DFT results

Formula	Symmetry	Case	Theory	MLIP adsorption energy of H (MLIP-relaxed structure, no DFT relaxation) [eV]	MLIP adsorption energy of S (MLIP-relaxed structure, no DFT relaxation) [eV]	Adsorption energy of H relative to that of S from a machine-learned potential, on a structure relaxed with that potential rather than DFT [eV]
orthorhombic GaAu$_{2}$Sc(010) surface	Cmcm, no. 63	slab: large	learned potential, on a structure that it relaxed and DFT didn't	-0.25	-1.35	1.11